Computed values

| Compound | Space group | Case | Functional | Theoretical VBM–CBM gap [eV] | experiment |
|---|---|---|---|---|---|
| CoPt2Si3 | P21/m | - | r2SCAN | 0.00 | - |
| Ca6AuSb2 | - | (10-10) film, about 14 Å thick (on the ordered crystal's own axes) | HSE06 | 0.00 | - |
| NbSe₂IBr | P1̄, #2 | nanosheet, 2L | HSE12s | 1.88 | - |
| VW | - | thin (001)-oriented layer, slab thickness ca. 9 Å, Miller indices {110} in the underlying cubic lattice, Cr substitution at the outermost V positions | WC | 0.00 | - |
| B5N4As | I-4m2 | - | GFN1-xTB (tight binding) | 2.03 | - |
| beta-CuCNS | R3m, #160 | - | evGW@r2SCAN | 3.69 | optical gap 3.6 eV (β, p-type, absorption edge at 345 nm, diffuse reflectance) |
| Y₂CuS₂Te₂O₁₄ | P1̄, #2 | - | HSE06 | 4.08 | - |
| (100) YTi₂Al₄ surface | I4/mmm, #139 | 6.8 Å slab | BLYP | 0.00 | - |